We ran r2SCAN on rutile iridium oxide and found that its density of states within about 0.2 eV of the Fermi level is 0.479 states/eV per atom. When a (11$\bar{2}$0)-oriented hexagonal ordered HfAs$_{0.5}$P$_{0.5}$ surface (P6$_3$/mmc, #194) (9.2 Å film) is calculated with SCAN+rVV10, the density of states within about 0.2 eV of the Fermi level is 0.428 states/eV per atom. We ran TM on a (100)-oriented orthorhombic HfGa$_2$ surface (Cmmm, #65) (7.9 Å film) and found that its density of states within about 0.2 eV of the Fermi level is 0.560 states/eV per atom. When a film, in (110) orientation, of TiIrO$_4$ (about 9 Å thick ({100} on the underlying tetragonal axes), with Se for the outermost O) is calculated with HSE06, the density of states within about 0.2 eV of the Fermi level is 0.256 states/eV per atom. We ran r2SCAN on a film, in (100) orientation, of BaMnCoP$_2$ (about 8 Å thick, with Ti for the outermost Mn) and found that its density of states within about 0.2 eV of the Fermi level is 0.346 states/eV per atom, its spin polarisation near the Fermi level is 6.26 % and its largest spin moment on one atom is 2.867 μB. We ran r²SCAN+D3(BJ)-ATM on a (10$\bar{1}$0)-oriented hexagonal LaPdHg surface (P$\bar{6}$2m, #189) (20.0 Å film) and found that its density of states within about 0.2 eV of the Fermi level is 0.728 states/eV per atom. We ran r²SCAN+rVV10 on a (100)-oriented tetragonal FeIr$_2$Rh surface (I4/mmm, #139) (5.7 Å film) and found that its density of states within about 0.2 eV of the Fermi level is 1.115 states/eV per atom, its spin polarisation near the Fermi level is -15.94 % and its largest spin moment on one atom is 3.391 μB. We ran r2SCAN on a (10$\bar{1}$0)-oriented trigonal CoCuSn$_2$ surface (P$\bar{3}$m1, #164) (6.9 Å film) and found that its density of states within about 0.2 eV of the Fermi level is 0.592 states/eV per atom. When a (001)-oriented perovskite SrIrO$_3$ surface (5.5 Å film) is calculated with r2SCAN, the density of states within about 0.2 eV of the Fermi level is 0.652 states/eV per atom. When a (11$\bar{2}$0)-oriented rhombohedral CoAuSn$_6$ surface (R$\bar{3}$, #148) (12.6 Å film) is calculated with r2SCAN, the density of states within about 0.2 eV of the Fermi level is 0.490 states/eV per atom. We ran TASK on a (100)-oriented tetragonal BaAuAgGe$_2$ surface (I$\bar{4}$m2, #119) (4.6 Å film) and found that its density of states within about 0.2 eV of the Fermi level is 0.544 states/eV per atom. We ran PBEsol on a (11$\bar{2}$0)-oriented rhombohedral Hf$_2$ZrN$_2$ surface (R3m, #160) (11.2 Å film) and found that its density of states within about 0.2 eV of the Fermi level is 0.646 states/eV per atom. We ran PBEsol on a (001)-oriented orthorhombic CrPdAs surface (Pnma, #62) (15.1 Å film) and found that its density of states within about 0.2 eV of the Fermi level is 0.407 states/eV per atom and its spin polarisation near the Fermi level is 62.03 %. We ran r2SCAN on a (11$\bar{2}$0)-oriented rhombohedral Cu$_3$Al$_4$ surface (R3m, #160) (4.1 Å film) (remark: doubtful: the cells may differ in a second way, such as a distortion that only some of them made, so their differences needn't come from the stated change) and found that its density of states within about 0.2 eV of the Fermi level is 0.383 states/eV per atom. When a (10$\bar{1}$0)-oriented hexagonal ScPd$_2$Ga surface (P6$_3$/mmc, #194) (11.1 Å film) is calculated with r2SCAN, the density of states within about 0.2 eV of the Fermi level is 0.627 states/eV per atom. We ran mTASK on a (11$\bar{2}$0)-oriented rhombohedral PdAl$_4$Si surface (R$\bar{3}$m, #166) (8.5 Å film) (remark: doubtful) and found that its density of states within about 0.2 eV of the Fermi level is 0.287 states/eV per atom.